DFT results

r²SCAN+D3(BJ) run on orthorhombic SiSe2, substitutional copper impurity at the silicon site, 1/12 substitution finished: energy of substitution = 3.11 eV
LDA run on YNi3AlB (space group P6/mmm), neutral carbon interstitial defect, vs. pure elements, 36 atoms/cell (remark: doubtful: it includes the strain energy of another functional's geometry) finished: ΔE_f = 1.72 eV
PBEsol run on RuCo5Al6 (space group Cmmm), Ni substituting for Co (site 3 of 3), 20% Ni finished: density of states within about 0.4 eV of the Fermi energy = 0.425 states/eV per atom
r²SCAN run on YO (space group R-3m), neutral yttrium vacancy (6-fold site), 28-atom supercell, Y-rich conditions finished: ΔE_f = 5.70 eV